DFT-HSE06 run on orthorhombic La₄CoBi₂ (Cmmm) finished: density of states within about 0.4 eV of the Fermi energy = 0.541 states/eV per atom, GH = 17.14 GPa, Young's modulus (Voigt–Reuss–Hill average) = 45.65 GPa, Poisson's ratio (Voigt–Reuss–Hill average) = 0.332, vL (polycrystal) = 2.919 km/s, polycrystalline transverse sound velocity = 1.465 km/s
DFT-PBEsol run on ZrRu2Sn (Fm-3m), In substituting for Sn, 1 in 8 finished: density of states within about 0.4 eV of the Fermi energy = 0.303 states/eV per atom
DFT-HSE06 run on monoclinic Sr₂IrGa₂ (C2/m), V_{Ga}⁰ defect (9-fold site), 30-atom cell finished: density of states within about 0.4 eV of the Fermi energy = 0.542 states/eV per atom
DFT-HSE06 run on tetragonal TaNbC₂ (P4/nmm) finished: density of states within about 0.4 eV of the Fermi energy = 0.271 states/eV per atom